Calculated properties

[GFN1-xTB (tight binding)] ordered MoS1.5Se0.5, ultrathin sheet: computed Eg^dir = 1.396 eV